the tetragonal Bi₂NiZr₄ (101) surface (#140) (11.5 Å slab) was studied in LDA, where its density of electronic states g(E) within roughly 0.2 eV on either side of the Fermi level equals 1.041 states/eV per atom.
Within r2SCAN, the (100) surface of Sr2CuO2ClI (I4mm) (7.9 Å film) is found to have a density of electronic states g(E) within roughly 0.2 eV on either side of the Fermi level of 0.211 states/eV per atom.